Simulation summary

## Ga3BN4 (space group P-43m)
LDA results
energy of mixing from BN and GaN in the F-43m structure: 202.1 meV/atom

## triclinic NaCuHgSnSSe$_{3}$ (space group P1, No. 1)
PBEsol results
remark: without LO-TO splitting
top optical phonon: 317 cm-1

## Lu4SiGe3O14 (space group R-3m)
r2SCAN+D3(BJ) results
volume: 10.4 Å³/atom

## trigonal TlPbGaF$_{6}$ (space group P3, No. 143)
PBEsol results
mean electron mass: 0.69 m_e